Crystal & Space group & Theory & Re(ε) at 633 nm & Imaginary part of the dielectric constant at a wavelength of 633 nm \\
\hline
Hf4Rh7Ge6 & Im-3m & r2SCAN meta-GGA & 8.0 & 32 \\
Mg$_{11}$Y & #141 & r2SCAN meta-GGA & -26 & 20 \\
La3Ag2Ga7 & R-3m & r2SCAN meta-GGA & -3.3 & 30 \\
Au$_{4}$Ca$_{2}$Ba & #71 & r2SCAN meta-GGA & -3.4 & 14 \\
Ir$_{5}$ScP & #123 & r2SCAN meta-GGA & 1.9 & 21 \\
Zn$_{4}$Au$_{3}$Rh & #123 & r2SCAN meta-GGA & -16 & 13 \\
Mg2RhIr & Cm & r2SCAN meta-GGA & 4.6 & 27 \\
B2 VRu & Pm-3m & r2SCAN meta-GGA & 7.6 & 33 \\
Mo$_{6}$NaSe$_{8}$ & #148 & r2SCAN meta-GGA & 15 & 5.2 \\
TlCdNd & #194 & r2SCAN meta-GGA & 2.7 & 19 \\
Pd$_{3}$Mo & #59 & r2SCAN meta-GGA & 5.9 & 43 \\
AlOsRuTa & #216 & r2SCAN meta-GGA & 30 & 16 \\